Simulation summary

[GGA-PBEsol] hydroxylated α-cristobalite SiO2(101) (single silanols, 4.9 OH/nm²), band of the O-H stretch of hydrogen-bonded OH bonded to Hf and Si (one mode per cell) at the reacting site before the step O-HfI3* + H2S → O-HfI2(SH)* + HI (earlier: HfI4 binds at O-H and loses I as HI), cell area 1.6 nm²: mean length of the stretching bonds = 1.002 Å
[rev-vdW-DF2] clean Mo(110) surface, band of the symmetric C-H stretch of CH3 bonded to three Mo (one mode per cell) at the reacting site after the step OMe* → O* + CH3* (earlier: OMe is adsorbed alone), cell area 1.1 nm² (remark: the product may have lower forms): mean length of the stretching bonds = 1.135 Å
[GGA-PBEsol] dimerized Si(100)-(2×1) slab with one Si–NH2 and one Si–H bond per dimer (all Si–NH2 on the same side of the row), band of the C-H stretch of CH2 bonded to C and N (the lower in wavenumber of 2 such; 3 modes per cell) at the reacting site after the step N-H* + Hf(NEtMe)4 → N-Hf(NEtMe)3* + HNEtMe, cell area 1.2 nm² (remark: the product may have lower forms): mean length of the stretching bonds = 1.117 Å
[GGA-PBEsol] β-Si3N4(0001) with 6.0 NH2 and 6.0 NH per nm², band of the Si-N stretch of NH2 bonded to Si (one mode per cell) at the reacting site before the step N-Hf(NH2)(NMe2)2* + NH3 → N-Hf(NH2)2(NMe2)* + HNMe2 (earlier: Hf(NMe2)4 binds at N-H and loses NMe2 as HNMe2, then NH3 replaces the grafted group's NMe2 with NH2, releasing HNMe2), 1.5 nm² cell: mean length of the stretching bonds = 1.713 Å
[r²SCAN+rVV10] clean Ru(0001) surface, band of the Ru-C stretch of CH2 bonded to C and Ru (mixed with the skeletal bend at CH bonded to two C, Pt and Ru; one mode per cell) at the reacting site after the step Pt(MeCp)Me3 → C9H15Pt* + H* (Pt(MeCp)Me3 dissociates at a C-H bond of the ring's methyl), cell area 1.0 nm² (remark: the product may have lower forms): mean length of the stretching bonds = 2.174 Å, Cartesian force constant between the bond's two atoms (along the bond) = 6.1 eV/Å², share of the named motion in the band = 43 %
[GGA-PBEsol] amorphous InGaZnO4 with a surface OH density of 6.9 nm⁻², band of the antisymmetric C-H stretch of CH3 bonded to C (mixed with the antisymmetric C-H stretch of CH2 bonded to C and Zn; 3 modes per cell) at the reacting site before the step O-H* + O-ZnEt* → (O)2Zn* + C2H6 (earlier: ZnEt2 binds at O-H and loses Et as C2H6), cell area 1.2 nm² (remark: one small patch, and a learned potential made the glass): mean length of the stretching bonds = 1.105 Å
[GGA-PBEsol] hydroxylated hexagonal La2O3(0001), with 10.0 OH per nm², band of the Mo-O stretch of OH bonded to two La and Mo (one mode per cell) at the reacting site after the step O-H* + MoO2Cl2 → O-MoO2Cl* + HCl, 1.2 nm² cell (remark: one of several forms of this termination; the product may have lower forms): mean length of the stretching bonds = 2.050 Å
[rev-vdW-DF2] Ge(100)-(2×1), with one OH and one H on each dimer, and every OH on the same side of the row, band of the symmetric N-C stretch of CH3 bonded to N (3 modes per cell) at the reacting site after the step O-H* + Hf(NMe2)4 → O-Hf(NMe2)3* + HNMe2, 1.3 nm² cell (remark: the product may have lower forms): mean length of the stretching bonds = 1.457 Å